NaHgSe [C2/m] / DFT (PBEsol) (remark: doubtful: it relaxed to a cell whose proportions differ from the given one's by over 8%) / directional harmonic mean hole mass ⟨1/mh*⟩⁻¹ 0.481 mₑ / G_VRH 4.82 GPa / isotropic Young's modulus in the Voigt–Reuss–Hill (VRH) scheme 13.01 GPa / νH 0.349 / longitudinal sound speed in the polycrystalline material 1.849 km s⁻¹
RbIrPoO₆ [P312] / mBEEF (remark: doubtful) / directional harmonic mean hole mass ⟨1/mh*⟩⁻¹ 0.799 mₑ